DFT results

r²SCAN gives orthorhombic TiNbWCu (Pmmm, No. 47) a bulk resistivity at room temperature of 22.5 μΩ-cm.

evGW0@r²SCAN predicts that monoclinic SrH2CaO2BrCl (Cm, No. 8) (same cell size and shape as SrH2PbO2BrCl) has a calculated min. direct gap of 7.391 eV.

RPA@r²SCAN predicts that WZ AlAs has a ΔE relative to the ZB phase of 4.90 meV/atom.

LDA gives trigonal InGeCrF6 (P3, No. 143) (+0.75% uniaxial strain parallel to [11-20]) a maximum spin magnetic moment on a single atom of 2.698 μ_B.